Crystal  System  Theory  Remark  Transition level above valence band of amorphous Si3N4 (0/-1) [eV]
O vacancy near the interface of SiO2 on Si3N4 (model 2)  at a depth of 3.2 Å in amorphous SiO2 from interface 1, 2-fold coordinated by Si  r²SCAN  one site in one model; the same calculation in HSE06 missed its lab check  3.33